Computed values

| crystal | space group | case | theory | result |
|---|---|---|---|---|
| MnFe<sub>3</sub>Pt<sub>4</sub>Ni<sub>5</sub> | Cm | - | PBEsol | density of states within about 0.4 eV of the Fermi level 0.921 states/eV per atom; spin polarisation near the Fermi level -31.78 %; largest spin moment on one atom 3.301 μB; energy of mixing from Fe4Pt4Ni5 and Mn4Pt4Ni5 in the I4/m structure -0.290 meV/atom |
| AgCu<sub>2</sub>Ga<sub>2</sub> | P4/mbm | platinum substituting for copper, 1 in every 12 substituted | HSE06 | density of states within about 0.4 eV of the Fermi level 0.180 states/eV per atom |
| Ca<sub>6</sub>RuO<sub>8</sub> | Fm-3m | vanadium substituting for ruthenium, 1 in every 4 substituted | r2SCAN+rVV10 | density of states within about 0.4 eV of the Fermi level 0.195 states/eV per atom; spin polarisation near the Fermi level -27.99 %; net spin moment of the cell 6.335 μB; largest spin moment on one atom 1.245 μB |
| Sc<sub>2</sub>SbSe | P-6m2 | bismuth substituting for antimony, 1 in every 12 substituted | r2SCAN | density of states within about 0.4 eV of the Fermi level 0.478 states/eV per atom |
| AuGa | Pnma | Pt substituting for Au, 1 in 16 | HSE12 | density of states within about 0.4 eV of the Fermi level 0.203 states/eV per atom |
| SrCaN4 | C2 | - | PBEsol | density of states within about 0.4 eV of the Fermi level 0.444 states/eV per atom |
| La<sub>2</sub>PdZnAs<sub>2</sub>O<sub>2</sub> | P-4m2 | - | vdW-DF3-opt2 | density of states within about 0.4 eV of the Fermi level 0.401 states/eV per atom |
| Si<sub>2</sub>CGe | Pmm2 | neutral vacant germanium site (site 2 of 3), supercell of 48 atoms | HSE06 | density of states within about 0.4 eV of the Fermi level 0.085 states/eV per atom |
| L21 HfNi<sub>2</sub>Al | - | neutral aluminum antisite on the nickel site, supercell of 32 atoms | rMS-RPBEl | density of states within about 0.4 eV of the Fermi level 0.621 states/eV per atom |
| Ta<sub>3</sub>B<sub>2</sub>As | P6<sub>3</sub>/mmc | neutral arsenic antisite on the boron site, supercell of 36 atoms | N12 | density of states within about 0.4 eV of the Fermi level 0.243 states/eV per atom |
| Zn3Ga2Ge3N8 | Cmm2 | Pb substituting for Ga (site 1 of 2), 1 in 4 | HSE06 | density of states within about 0.4 eV of the Fermi level 0.061 states/eV per atom |
| PtPd9Ag2 | P4/mmm | Cd substituting for Ag, 1 in 4 | HSE06 | density of states within about 0.4 eV of the Fermi level 0.899 states/eV per atom |